Calculated properties

r2SCAN+rVV10 run on a shorted capacitor of polar (Pca21) HfO2 (001) between Mo(110) electrodes, 8 cation planes thick, bcc Mo strained to fit the film, abrupt single-domain model, polarization counted from cubic fluorite, with 1 O added for each outermost cation at its top interface, polarized away from the top interface, planes counted from the interface that the polarization points away from (remark: not checked against measurements) finished: out-of-plane polar offset Δz(cation–anion) at cation plane 1 = 0.31 Å, out-of-plane polar offset Δz(cation–anion) at cation plane 2 = 0.28 Å, out-of-plane polar offset Δz(cation–anion) at cation plane 3 = 0.29 Å, out-of-plane polar offset Δz(cation–anion) at cation plane 4 = 0.29 Å, out-of-plane polar offset Δz(cation–anion) at cation plane 5 = 0.29 Å, out-of-plane polar offset Δz(cation–anion) at cation plane 6 = 0.29 Å
HSE06 run on monoclinic HfO2 in P21/c, S on O's site next to W on Hf's site, charge 0, spin 1, on the O site with 3 Hf at a mean 2.08 Å, about C1 symmetry finished: total spin population on the Hf atoms = 0.08 electrons, total spin population on the O atoms = 0.39 electrons, total spin population on the S atoms = 0.06 electrons, total spin population on the W atoms = 1.48 electrons
r2SCAN run on diamond cubic Si in Fd-3m, In on Si's site next to Pt on Si's site, net spin 0 μB at charge +1 and 1 μB at charge 0 (remark: such values missed their lab check) finished: spectral width of the emission at T = 0 K (e⁻ capture, initial q = +1) = 0.05 eV, full width at half maximum of the emission band at 0 K for hole capture at charge 0 = 0.08 eV
HSE06-D3(BJ)//r2SCAN+rVV10 with a ωB97M-V cluster correction run on a-SiO2 with 4.1 F atoms/nm², etch step (*O)SiF3 + HF(g) + NH3(g) → *OH + NH3(g) + SiF4(g) (HF breaking the last Si-O back bond, with NH3 as the proton's relay; once the site has reacted with 2 HF), Si site, reactant r(Si-F) = 1.56, 1.57, 1.57 Å and r(Si-O) = 1.60 Å, rupture of the 1.60 Å bond, A_cell = 1.45 nm² (remark: r2SCAN+rVV10 missed its lab check on barriers; a barrierless path may exist; a higher saddle may lie on the way; one patch of a glass that a learned potential made; one site of one small amorphous model; the saddle covers only a later part of the step; the saddle covers only part of the step; the surface is metastable, as it has a lower form) finished: reverse barrier from the adsorbed products = 0.11 eV
HSE06 ΔSCF on r2SCAN geometries run on a-In-Ga-O (cation ratio In:Ga = 3:1), O atom (of those within 4 Å) whose 1s level changes most at interstitial H (charge -1) (remark: not checked against measurements; a learned potential made the glass; without the cell's charged background, about 0.2 eV higher per unit of positive charge; some sites may ionize in a larger cell; some sites aren't minima in HSE06; some sites include a lasting rearrangement of the glass; most sites probably have a lower form) finished: ΔE_B(O 1s) relative to the O average in the defect-free film (mean of the 8 sites coordinated to 4 In) = -0.62 eV, mean O 1s binding-energy shift of the 3 sites coordinated by 1 In and 2 Ga, referenced to the mean for O in the defect-free film = 0.20 eV
HSE06 run on alpha-Al2O3 in R-3c, Ru on Al's site, charge +2, spin 3/2, about C3 symmetry, nucleus: Al with 6 O at 1.84 to 1.96 Å, 3.33 Å from the atom with the most spin, mean of 3 alike (remark: the isotropic part lacks core polarization) finished: isotropic hyperfine parameter a for ²⁷Al = 1.61 MHz, ²⁷Al anisotropic hyperfine constant b (A∥ = a + 2b) = 0.82 MHz
RPBE run on F monomer on W(211) (remark: the same calculation in r2SCAN+rVV10 missed its lab check on barriers) finished: lowest-barrier direction's hop activation energy = 0.212 eV, E_a for hopping along the second-fastest diffusion direction = 1.483 eV
LAK on r2SCAN geometries run on amorphous 1:4:1 indium-gallium-zinc oxide, Ga atom (bonded to 5 O; 3.83 Å from the defect) at an O vacancy (charge +2; the missing O was bonded to 1 In, 2 Ga and 1 Zn; nearest metals Ga at 1.9 Å, Zn at 2.2 Å, In at 2.3 Å, Ga at 2.4 Å and Ga at 3.5 Å) (remark: such values missed their lab check; a learned potential made the glass; includes a lasting rearrangement of the glass) finished: C_Q (e²qQ/h) of ⁷¹Ga = 20.2 MHz
rev-vdW-DF2 run on amorphous InGaZnO4 with 6.9 OH per nm², band of the wag of SiH2 bonded to N and O (mixed with the scissor of SiH2 bonded to N and O; one mode per cell) at the reacting site before the step O-SiH2(NEt2)* + H2O → O-SiH2(OH)* + HNEt2 (earlier: SiH2(NEt2)2 binds at O-H and loses NEt2 as HNEt2), 1.2 nm² cell (remark: such values missed their lab check in r2SCAN+rVV10; one small patch, and a learned potential made the glass) finished: wave number (harmonic) = 925 1/cm
harmonic transition-state theory on RPBE//rev-vdW-DF2 run on reaction SiH2Cl2* → SiH2Cl* + Cl* on Si-terminated CoSi2(111) precovered with 2.7 Me-amd per nm², 1.49 nm² cell, Me-amd: N,N'-dimethylacetamidinate (remark: the layer has a lower arrangement that the search missed; the barrier may be too low, as DFT didn't follow the whole path; any barrier to entering the layer is left out) finished: log10 γ (reaction probability per gas-phase collision with the surface, no blocking by the layer, 300 °C) = -11.4
DLPNO-CCSD(T)/CBS//B3LYP-D4 plus ωB97M-V/SMD solvation run on aqueous-phase reaction between S(O)2(OH)(OOH) and GeH(OH)2(SiH3) forming H2SO4 and GeH(OH)2(OSiH3), solutes in molecular (undissociated) form, 1 M in pure water, implicit solvation only (remark: checked against only a few measurements) finished: G(products) − G(reactants) at 25 °C = -483.8 kJ/mol
HSE06 run on sphalerite (zinc(II) sulfide), Ni interstitial defect (Ni_{i}) finished: Ni–S nearest-neighbour bond length for charge +2 = 2.30 Å, Ni–S nearest-neighbour bond length for charge +1 = 2.34 Å
RPBE//rev-vdW-DF2 run on the reaction Hf(CH3O)(MeCp)2(CH3)(g) + 2 SiH2I2(g) → HfSi(s) + 2 cyclo[C(CH2)CHCHCHCH](g) + SiI4(g) + HCHO(g) + 3 H2(g) + CH4(g) (remark: this method missed its lab check, putting depositions too far uphill) finished: ZPE-uncorrected reaction energy (electronic energies only) = 4.12 eV, ΔG at 200 °C with each gas at 1 bar = 0.59 eV, ΔG at 300 °C with each gas at 1 bar = -0.04 eV, ΔG at 400 °C with each gas at 1 bar = -0.66 eV
HSE06-D3(BJ)//r2SCAN+rVV10 run on Ge(111), with one H on each top Ge atom, etch step (*Ge)SiH3 + HF(g) → *GeH + SiH3F(g) (HF breaking the last Si-Ge back bond), 1.25 nm² cell (remark: its k-points omit Γ, so the gap may be too wide) finished: bottom of the slab's unoccupied states relative to vacuum at the end of the step, with any evolved gas removed = -3.05 eV
ωB97M-V/SMD//B3LYP-D4 run on Si–O bond cleavage in the silicon oxynitride cluster model Si(NH2)2(OH)-OSiH3 by H2F3⁻ in aqueous solution, plus 3 explicit H2O, etchant conc. 1 M, proceeding associatively (remark: this method missed its lab check) finished: third-intermediate (adduct) electronic energy relative to the reactants at infinite separation = -192.6 kJ/mol, E_elec rel. to isolated reactants (TS4, Si-O breaking) = -91.8 kJ/mol, electronic energy of the product complex relative to the isolated reactants = -162.7 kJ/mol
collision-limit rate theory on PW6B95-D3(BJ)//ωB97X-D3(BJ) run on HfHI3 + BH3 → HfH2I2 + BH2I (gas-phase ligand exchange) (remark: not checked against measurements; no saddle was found, and the real rate may be far lower; the pair may be trapped as a complex) finished: common logarithm of an upper bound on the second-order rate coefficient in cm³ molecule⁻¹ s⁻¹ at 100 °C in the infinite-pressure limit = -25.8, common logarithm of an upper bound on the second-order rate coefficient in cm³ molecule⁻¹ s⁻¹ at 200 °C in the infinite-pressure limit = -21.9, common logarithm of an upper bound on the second-order rate coefficient in cm³ molecule⁻¹ s⁻¹ at 300 °C in the infinite-pressure limit = -19.4, common logarithm of an upper bound on the second-order rate coefficient in cm³ molecule⁻¹ s⁻¹ at 400 °C in the infinite-pressure limit = -17.6
HSE06 ΔSCF on r2SCAN+rVV10 geometries run on pristine Cu2O (111) facet, surface Cu atom (bonded to O, and to Cl of the adsorbate; 0.6 Å below the adsorbate-free surface's top heavy atom) beside reacted Si2Cl6 (split into Cl4Si2 (on Cu and O) and 2 × Cl (on Cu)), at a coverage of 0.81/nm² (remark: its lab check passed, but had no case like this; another termination may be more stable; the surface is metastable, as it has a lower form; other products may be lower; less sure for a transition metal in a compound) finished: ΔBE(Cu 2p3/2) vs. the substrate peak = -0.01 eV
r2SCAN run on hexagonal ZnO (P63mc) with V substituting for 6.25% of the Zn atoms (2.6×10²¹ cm⁻³), periodic dopants in charge state q = 0, undoped lattice parameters from r2SCAN, w/o SOC (remark: not checked against measurements) finished: doping-induced energy shift of the lowest VBM sublevel, majority spin = -0.617 eV, share of the majority-spin VBM spectral weight carried by the lowest split level = 8 %, doping-induced valence-band-edge shift ΔE_v for the second-lowest split component (majority spin) = -0.034 eV, spectral weight of the next-to-lowest majority-spin level formed by the splitting of the top of the valence band = 72 %, shift on doping of the third level from the bottom of the split valence band edge, spin majority = 3.705 eV, share of spectral weight in the third-lowest sublevel of the split VBM, majority spin = 9 %
HSE06 on r2SCAN+rVV10 geometries run on La-substituted polar orthorhombic Hf0.5Zr0.5O2 with La on 12.5% of cation sites and 3.12% of the O sites vacant to compensate it, epitaxial constraint: polar phase (001), biaxial strain -2%, orientation of lowest energy for this phase, 1 SQS, Hf14Zr14La4O62 (remark: not checked against measurements) finished: calculated electronic band gap (counting any defect levels) = 5.4 eV
r2SCAN ΔSCF on r2SCAN+rVV10 geometries run on hydroxyl-covered anatase TiO2(001) with a terminal OH density of 4.7 × 10¹⁴ cm⁻², O atom (in CH3O3S; bonded to S; accepting an H bond from O) of reacted MeSO3H (split into CH3O3S (on Ti) and H (on O)), at a coverage of 0.78/nm² (remark: not checked against measurements; the real surface's full reconstruction is left out; other products may be lower) finished: O 1s binding energy minus that of O bonded to S in gaseous CH3SO3H = -0.70 eV, initial-state part of the O 1s shift (relative to O bonded to S in gaseous MeSO3H) = 0.83 eV, final-state (screening) part of the O 1s shift (relative to O bonded to S in gaseous MeSO3H) = -1.53 eV
HSE06 on r2SCAN geometries run on amorphous 5:1:6 indium-gallium-zinc oxide, In atom (bonded to 6 O; 2.59 Å from the defect) at interstitial H (charge -1; as a hydroxyl; nearest metals In at 2.6 Å, In at 2.6 Å, In at 2.6 Å, Ga at 2.7 Å and Zn at 2.9 Å) (remark: such values missed their lab check, which had only other elements; a learned potential made the glass; it may ionize in a larger cell; metals trap two of the electrons, and in HSE06 such forms are almost never as stable as charge +1; includes a lasting rearrangement of the glass) finished: indium-115 quadrupolar coupling C_Q = 133 MHz
PBEsol on rescaled r2SCAN geometries (VASP) run on SiC in F-43m, O on C's site at the intrinsic stacking fault on (111), charge 0, relative to its site in the bulk (remark: not checked against measurements; the charge may not stay on the guest; a lower structure may be missing) finished: relative defect energy ΔE at a hexagonal (h) site 0.3 Å from the fault mid-plane towards the anion-polar face = 0.740 eV, segregation energy in a hexagonally stacked layer 2.2 Å from the fault centre towards the cation face = 0.545 eV, segregation energy in a cubic-stacked layer 4.7 Å from the fault centre towards the cation face = 0.251 eV
TASK on r2SCAN geometries run on 3C polytype of SiC (F-43m) with indium substituting for 3.7% of the carbon at a dopant density of 1.8×10²¹ cm⁻³, periodic dopants in charge state q = 0, undoped lattice parameters from r2SCAN, w/o SOC (remark: the same calculation in HSE06 missed its lab check) finished: calculated energy gap change due to doping, between the band edges of host character = 0.246 eV
r2SCAN+rVV10//rev-vdW-DF2 run on IrCl(CO)3 on IrSi(011) (axes b < a < c), Si termination, precovered with 7.6 I per nm², surface cell area 1.57 nm² (remark: a rough estimate, and no saddle) finished: energy cost of forcing the molecule through the layer, with respect to the gas = 1.60 eV
r2SCAN on r2SCAN+rVV10 geometries run on amorphous GeSe2 network, one triplet O2 molecule, guest in the most stable position of one cell, its centre 3.39 Å from the nearest atom of the empty glass, nearest guest–host pair O–Se at 3.38 Å (remark: not checked against measurements; a learned potential made the glass; the search can miss sites where the gas takes an electron or reacts) finished: energy of solution from the gas phase (negative if energetically favourable) = -0.05 eV
r2SCAN+rVV10 run on phosphosilicate glass (P/Si molar ratio 0.125, simulated as Si32P4O74), reaction P-O + HBr → P-Br + H-O of one molecule with one P-O bond, at one 1.54 Å bond picked as typical, with the attacked P bonded to 4 O, and the leaving O to 1 P and 1 Si at an angle of 157° to the bond, before the molecule comes (remark: the glass is a bond-switching model) finished: atoms-in-molecules (AIM) charge on the P undergoing attack = 3.77 e, Bader charge on the leaving O atom = -1.61 e
rev-vdW-DF2 run on reaction Si2H6* → SiH3SiH2* + H* on Si-terminated MnP-type RhSi(011) (axes b < a < c) precovered with 4.4 PF3 per nm², surface cell area 1.58 nm² (remark: this method missed its lab check on clean surfaces' barriers; an adsorbed state may be short-lived) finished: intrinsic activation energy of the surface step, from the adsorbed reactant = 0.12 eV, E_a,rev (from separately adsorbed products) = 0.47 eV
r2SCAN run on Pt2Al3 in P-3m1, free-standing 1.17 nm thick (10-10) film, 10 atomic layers, both faces Al-terminated finished: geometry-optimised interlayer separation (layers 1 and 2 from the top) = 1.190 Å, geometry-optimised interlayer separation (layers 2 and 3 from the top) = 1.211 Å, geometry-optimised interlayer separation (layers 3 and 4 from the top) = 1.151 Å
rev-vdW-DF2 run on SiH4* → SiH3* + H* step on Si-terminated t-MoSi2(112) at a CO precoverage of 9.7 nm⁻², surface cell area 1.24 nm² (remark: this method missed its lab check on clean surfaces' barriers; the surface itself rearranges; an adsorbed state may be short-lived; the layer has a lower arrangement that the search missed; may include a further rebuilding of the surface; the top lies below the separated reactants or products) finished: intrinsic activation energy of the surface step, from the adsorbed reactant = 1.02 eV
optB86b-vdW on r2SCAN geometries run on Rh in Fm-3m, Sb migration by the vacancy mechanism, on Rh's site, paired with a vacancy of Rh (remark: not checked against measurements) finished: activation energy for migration in three dimensions = 1.97 eV, E_saddle,max (solute hops) − E_min (solute–vacancy pair) = 0.85 eV, binding energy of the solute–vacancy pair (positive values mean binding) = 0.49 eV
a mean-field microkinetic model on optB88-vdW//rev-vdW-DF2 (worse than guessing on published processes) run on thermal Ir ALD recipe on Ir(111) with an Ir(C5H5)(COD) dose, then a dose of O2, then one of CH3OH, doses: 10 Pa for 2 s then 100 Pa for 10 s then 100 Pa for 10 s, with 5 s purges, cod: 1,5-cyclooctadiene (remark: this model missed its lab check; the model has no sink for the precursor's carbon, so any that stays limits growth; etching, with solid C favoured; that may be false, as this functional puts deposition too far uphill; the outcome rests on a by-product's vapour pressure, which is very unsure; etching may be this functional's error) finished: net Ir loading per cycle at T = 400 °C = -2.0 atoms/nm²
PBEsol at r2SCAN's lattice run on indium monophosphide (InP), C–P defect pair (C_{P}–P_{In}), q = -1, C3v finished: bond length r(P–C) at the defect centre (64-site cell, one-point Brillouin-zone sampling) = 1.773 Å